DFT results

We ran r2SCAN on Zn on Al's site in V2AlC [P63/mmc] (remark: not checked against measurements) and found that its defect formation energy of dissolved Zn, chemical potentials fixed by bulk Zn and bulk Al is 0.55 eV.

We ran RPBE on r²SCAN geometries on a Mo dopant on a Ni site in Ni2Al3 [P-3m1, trigonal] (remark: not checked against measurements) and found that its defect formation energy of dissolved Mo, chemical potentials fixed by bulk Mo and bulk Ni is 2.94 eV.